Simulation summary

Task: estimate the first-order quasi-harmonic phonons in HSE06 (with r2SCAN's k-mesh correction) result for Ba7Nb4O21Ti2 (R-3m).
Answer: HSE06 volume at room temperature including vibrational effects 14.14 Å³ per atom and absolute ratio of negative- to positive-Grüneisen mode contributions to thermal expansion at room temperature (HSE06) 0.00 %